Computed values

## aminated (001) surface of monoclinic HfO2 with 3.8 bridging NH2 and 3.8 bridging OH groups per nm², N atom (bonded to 3 H, and to Hf of the surface; donating an H bond to O) of intact adsorbed NH3, coverage = 0.95/nm2
r2SCAN ΔSCF on r2SCAN+rVV10 geometries results
remark: its lab check passed, but had no case like this; the surface is metastable, as it has a lower form
E_B(N 1s) (adsorbate-free surface E_vac = 0, calibrated to one experimental line): 405.03 eV

## NiSi(010) (clean surface, Pnma indexing, b = shortest axis), N atom (in C6H18N3Sn; bonded to 2 C and Sn, and to Si of the surface; N-C 1.48 to 1.49 Å, N-Sn 2.39 Å, N-surface Si 1.86 Å) of reacted Sn(NMe2)4 (split into C6H18N3Sn (on Ni and Si) and C2H6N (on Si)), coverage = 0.44/nm2
RPBE ΔSCF on r2SCAN+rVV10 geometries results
remark: its lab check passed, but had no case like this; the thin slab distorts; the surface is metastable, as it has a lower form; other products may be lower
N 1s binding energy (referenced to the Fermi level, calibrated to one measured line): 399.06 eV

## Si(100)-(2×1):H,OH with one of each on every dimer and all OH along the same edge of the row, N atom (in C16H41HfN4; bonded to 2 C and Hf; one of 3 alike) of reacted Hf(NEt2)4 (turned into C16H41HfN4 (with H from the slab, on O)), coverage = 0.42/nm2
r2SCAN ΔSCF on r2SCAN+rVV10 geometries results
remark: its lab check passed, but had no case like this; the surface is metastable, as it has a lower form; other products may be lower
E_B(N 1s) (adsorbate-free surface E_vac = 0, calibrated to one experimental line): 402.05 eV

## amorphous SiO2 film with TiN(001) top and bottom electrodes and 1.7 × 10¹⁴ cm⁻² of extra oxygen, added N atom (bonded to 2 Si at 1.64 to 1.67 Å and 1 Ti at 1.98 Å; 1.9 Å into the amorphous SiO2 from the electrode's outer plane) at N on O's site (1.9 Å into the amorphous SiO2 from the electrode's outer plane) in a stack
LAK ΔSCF on r2SCAN geometries results
remark: atoms' shifts narrowly missed their lab check; one small model of the interface
N 1s BE (vs. E_F, calibrated to one measured line): 396.23 eV
N 1s BE shift vs. the mean BE inside the defect-free electrode: -0.94 eV

## bare Ir(111), N atom (in a molecule with no bond to the surface; bonded to H and 2 Si) of intact adsorbed SiMe3(NHSiMe3), coverage 0.98 per nm²
PBEsol ΔSCF on r2SCAN+rVV10 geometries results
remark: its lab check passed, but had no case like this; at best metastable, as a reacted form is lower
N 1s binding energy (referenced to the Fermi level, calibrated to one measured line): 396.76 eV

## bare Mo(110) slab, N atom (bonded to H, and to 3 Mo of the surface) of intact adsorbed NH, coverage = 0.89/nm2
r2SCAN ΔSCF on r2SCAN+rVV10 geometries results
N 1s binding energy (referenced to the Fermi level, calibrated to one measured line): 397.25 eV

## Si3N4(0001) (β phase, NH2: 6.0 nm⁻², NH: 6.0 nm⁻²), surface N atom (bonded to 2 H and Si, and to Fe of the adsorbate; donating an H bond to N; level with the adsorbate-free surface's top heavy atom) beside the adsorbed product of the step Fe(CO)5 → Fe(CO)4* + CO, coverage = 0.67/nm2
PBEsol ΔSCF on r2SCAN+rVV10 geometries results
remark: its lab check passed, but had no case like this; the product may have lower forms; less sure, as electrons probably drifted into a level that the hole pulls down
E_B(N 1s) (adsorbate-free surface E_vac = 0, calibrated to one experimental line): 402.68 eV
N 1s binding energy shift relative to the substrate peak: 2.13 eV

## bare Cu(111) slab, N atom (in C2H5N; bonded to 2 C, and to Cu of the surface) of the adsorbed product of the step NMe2* → MeN=CH2* + H* (earlier: NMe2 is adsorbed alone), coverage = 1.14/nm2
RPBE ΔSCF on r2SCAN+rVV10 geometries results
remark: its lab check passed, but had no case like this; the product may have lower forms
N 1s binding energy (referenced to the Fermi level, calibrated to one measured line): 399.00 eV

## amorphous Al2O3/amorphous In3GaZn2O8 heterostructure, added N atom (bonded to 1 O at 1.54 Å, 1 Al at 1.89 Å, 1 Ga at 2.04 Å and 1 In at 2.25 Å; 0.1 Å into the amorphous In3GaZn2O8 from the interface) at an O vacancy with added N (charge +1; 0.1 Å into the amorphous In3GaZn2O8 from the interface) in a stack
PBEsol ΔSCF on HSE06 geometries results
remark: atoms' shifts narrowly missed their lab check; one small model of the interface; a final state kept from drawing electrons into an empty level
N 1s core-level binding energy referenced to the a-In3GaZn2O8 VBM (calibrated against one experimental line): 398.06 eV

## TiN(111) with a full NH adlayer extending the nitrogen sublattice, surface N atom (bonded to H and 3 Ti, and to Zr of the adsorbate; 0.1 Å above the adsorbate-free surface's top heavy atom; one of 2 alike) beside the adsorbed product of the step N-H* + ZrCl4 → N-ZrCl3* + HCl, coverage = 1.08/nm2
r2SCAN ΔSCF on r2SCAN+rVV10 geometries results
remark: its lab check passed, but had no case like this; an idealized termination; the product may have lower forms
N 1s binding energy (referenced to the Fermi level, calibrated to one measured line): 397.02 eV
N 1s binding energy shift relative to the substrate peak: -0.20 eV
initial-state contribution to the substrate-referenced nitrogen 1s binding-energy shift: -0.72 eV
core-hole screening contribution to the N 1s BE shift relative to the substrate signal: 0.52 eV

## monoclinic HfO2(010) between TiN(001) electrodes with 3.7 more O per nm², N atom (bonded to 5 Ti at 2.04 to 2.11 Å; 2.2 Å from the defect's centre; 4.2 Å into the electrode from the electrode's other outer plane) at a Ti vacancy (4.2 Å into the electrode from the electrode's outer plane) in a stack
PBEsol ΔSCF on r2SCAN geometries results
remark: atoms' shifts narrowly missed their lab check; one small model of the interface
N 1s BE (vs. E_F, calibrated to one measured line): 396.83 eV
N 1s BE shift vs. the mean BE inside the defect-free electrode: -0.55 eV
N 1s ΔBE (initial-state part, ref. mean BE inside the electrode without the defect): -0.52 eV
ΔE_B(N 1s), final-state component, with zero at the mean line inside the electrode of the defect-free stack: -0.03 eV

## bare GaAs(110) surface, N atom (in N2, which has no bond to the surface; bonded to N; one of 2 alike) of reacted N2O (split into N2 (with no bond to the surface) and O (on Ga)), coverage = 0.74/nm2
HSE06 ΔSCF on r2SCAN+rVV10 geometries results
remark: its lab check passed, but had no case like this; other products may be lower; less sure, as electrons probably drifted into a level that the hole pulls down; a charge-transfer final state, so the main line may lie higher
E_B(N 1s) (adsorbate-free surface E_vac = 0, calibrated to one experimental line): 406.72 eV

## bare InP(110) surface, N atom (in H3N2; bonded to H and N, and to In of the surface) of the adsorbed product of the step N2H4 → NHNH2* + H* (N2H4 dissociates at a bond to H), coverage = 0.68/nm2
HSE06 ΔSCF on r2SCAN+rVV10 geometries results
remark: its lab check passed, but had no case like this; the product may have lower forms
E_B(N 1s) (adsorbate-free surface E_vac = 0, calibrated to one experimental line): 402.65 eV

## Ge(100)-(2×1):H,OH with one of each on every dimer and all OH along the same edge of the row, N atom (in C4H13N2Si; bonded to 2 C and Si) of the adsorbed product of the step O-H* + SiH(NMe2)3 → O-SiH(NMe2)2* + HNMe2, coverage = 0.78/nm2
HSE06 ΔSCF on r2SCAN+rVV10 geometries results
remark: its lab check passed, but had no case like this; the product may have lower forms
E_B(N 1s) (adsorbate-free surface E_vac = 0, calibrated to one experimental line): 403.01 eV

## chlorinated α-phase Al2O3(0001) bearing 5.1 terminal chlorine (Cl) and 5.1 bridging OH groups per nm², N atom (in C4H13N2Si; bonded to 2 C and Si) of the adsorbed product of the step O-H* + SiH(NMe2)3 → O-SiH(NMe2)2* + HNMe2, coverage = 0.73/nm2
r2SCAN ΔSCF on r2SCAN+rVV10 geometries results
remark: its lab check passed, but had no case like this; the product may have lower forms
E_B(N 1s) (adsorbate-free surface E_vac = 0, calibrated to one experimental line): 405.34 eV

## bare AlN(10-10) surface, surface N atom (bonded to 3 Al, and to Si of the adsorbate; 0.1 Å above the adsorbate-free surface's top heavy atom) beside intact adsorbed SiHCl3, coverage = 1.08/nm2
HSE06 ΔSCF on r2SCAN+rVV10 geometries results
remark: its lab check passed, but had no case like this; partly dissociated, with a bond stretched by over 18%; at best metastable, as a reacted form is lower
E_B(N 1s) (adsorbate-free surface E_vac = 0, calibrated to one experimental line): 402.29 eV
N 1s binding energy shift relative to the substrate peak: 1.17 eV

## hydroxylated (-111) surface of monoclinic ZrO2 with 4.5 bridging OH groups per nm², N atom (bonded to 3 C, and to Zr of the surface) of intact adsorbed NEt3, coverage = 0.75/nm2
r2SCAN ΔSCF on r2SCAN+rVV10 geometries results
remark: its lab check passed, but had no case like this
E_B(N 1s) (adsorbate-free surface E_vac = 0, calibrated to one experimental line): 404.00 eV

## Cl:Si0.5Ge0.5(100)-(2×1) with both atoms of every dimer singly Cl-terminated, N atom (in C6H16NSi; bonded to 2 C and Si) of reacted SiH3(NiPr2) (split into C6H16ClNSi (with Cl from the slab, with no bond to the surface) and H (on Ge)), coverage = 0.82/nm2
HSE06 ΔSCF on r2SCAN+rVV10 geometries results
remark: its lab check passed, but had no case like this; one random arrangement of the alloy; other products may be lower
E_B(N 1s) (adsorbate-free surface E_vac = 0, calibrated to one experimental line): 403.34 eV

## a-Si2N2O terminated by NH2 (1.7 nm⁻²), OH (3.4 nm⁻²) and NH (3.4 nm⁻²), surface N atom (bonded to 2 H and 2 Si; donating an H bond to N, donating an H bond to O, donating an H bond to S; 2.1 Å below the adsorbate-free surface's top heavy atom) beside reacted MeSO3H (split into CH3O3S (with no bond to the surface) and H (on N)), coverage = 0.85/nm2
HSE06 ΔSCF on r2SCAN+rVV10 geometries results
remark: its lab check passed, but had no case like this; one small patch, and a learned potential made the glass; the surface is metastable, as it has a lower form; other products may be lower
E_B(N 1s) (adsorbate-free surface E_vac = 0, calibrated to one experimental line): 404.40 eV
N 1s binding energy shift relative to the substrate peak: 2.14 eV

## β-Ga2O3 (010) surface without adsorbates, N atom (in NH2; bonded to 2 H, and to 2 Ga of the surface) of the adsorbed product of the step NH3 → NH2* + H* (NH3 dissociates at a bond to H), coverage = 0.73/nm2
PBEsol ΔSCF on r2SCAN+rVV10 geometries results
remark: its lab check passed, but had no case like this; the surface is metastable, as it has a lower form; the product may have lower forms
E_B(N 1s) (adsorbate-free surface E_vac = 0, calibrated to one experimental line): 405.33 eV